Simulation summary

## BiCl4Rb (P2/c, #13)
HSE06 results
calculated band gap: 4.66 eV

## Cu2ZnSnTe2Se2 (C2), interstitial H
the study of a defect (r²SCAN+rVV10, against HSE06's band edges) results
defect's formation energy in mid-gap, under the growth that favours it: 1.62 eV

## wurtzite aluminium nitride, neutral Vac_N, N-rich chemical potentials
r²SCANh results
formation energy: 6.77 eV

## Ag4CdPm (F-43m, #216), (100) surface plane
r²SCAN results
surface energy: 1.09 J/m2